Calculated properties

Experiment gives Pd (Fm-3m) a work function of 5 eV (photoelectric). According to PBEsol, the (0001) surface of hcp Pd (P63/mmc) (9.1 Å film) has an E_vac − E_F of 5.4 eV.

According to PW91, Hf4AuZn (C2/m) has a mean density of states in a window of roughly ±0.4 eV centred on E_F of 0.611 states/eV per atom.

According to PBEsol, a neutral Ge interstitial in Ge3Si (P3m1) (36-atom cell) has a computed energy of the lowest unoccupied state relative to the highest occupied state of 0.000 eV.

At the PBE level, the In5P4As (11-20) surface (R3m) (film thickness 4.2 Å) shows a surface formation energy of 0.4 J/m².

At the r2SCAN level, Ta3Ge2Si4 (C2) shows a mean density of states in a window of roughly ±0.4 eV centred on E_F of 0.293 states/eV per atom.

When SiO2 (amorphous) is measured, the ionisation energy is 9.4 eV. At the PBE level, the SiO2 (010) surface (Pna2_1) (film thickness 10.6 Å) shows an IP of 8.0 eV.

At the PBEsol level, TaFe3 (Fm-3m) shows a ΔE_mix vs. Im-3m Ta and Im-3m Fe of -129.5 meV atom⁻¹, a VRH Poisson's ratio of 0.328, a polycrystalline longitudinal sound velocity of 5.578 km s⁻¹, a transverse elastic wave velocity in the polycrystal of 2.820 km s⁻¹ and an elastic Debye temperature θ_D of 407.7 K.

At the HSE06+D3(BJ) level, the Be2BiI (11-20) surface (P3m1) (film thickness 4.1 Å) (remark: doubtful: the cells may differ in a second way, such as a distortion that only some of them made, so their differences needn't come from the stated change) shows a conduction band minimum below the vacuum level of 2.7 eV.

At the WC level, CdMgZn2Se4 (P-42m) shows a computed largest E_g near the Fermi energy of 1.086 eV and a computed energy of the lowest unoccupied state relative to the highest occupied state of 1.086 eV.

At the LDA level, the RuCuAl4 (101) surface (P4/mmm) (film thickness 10.0 Å) (remark: doubtful: it includes the strain energy of another functional's geometry) shows a surface formation energy of 1.5 J/m².

According to PET-OMat-S (machine-learned potential), the Ta3Ge4Si2 (001) surface (C2) (film thickness 13.4 Å) has a surface formation energy of 1.7 J/m².

According to PBEsol, the WMnCo2P2 (100) surface (Pmn2_1) (film thickness 7.1 Å) has an average nearest-neighbor distance ⟨d_NN⟩ of 2.247 Å, a film thickness measured between the outermost atomic centers of 5.545 Å and a shortest interatomic distance d_min of 2.153 Å.

At the PBEsol level, a 2D sheet of Pb4TeSe3 (remark: doubtful: the cell and its end members may not have kept one structure) shows a mixing energy relative to isostructural PbSe and PbTe sheets of 18.34 meV atom⁻¹.

At the LDA level, Ag2CuSn (Pmn2_1) shows a volume of 16 Å3/atom.

At the r2SCAN level, Fe2CoPt2MnNi2 (C2/m) shows a mean density of states in a window of roughly ±0.4 eV centred on E_F of 0.588 states/eV per atom, a spin polarization near the Fermi level of -49.89 % and a largest on-site spin moment of 3.721 μ_B.

At the PBEsol level, P substituting for C (site 3 of 4) in SnGe7C4 (P3m1) (8.33% P) shows a lattice constant a of 3.571 Å, a mean dopant–neighbour distance over the 4 closest atoms of 2.480 Å and a ΔV_atom/V_atom of 3.577 %.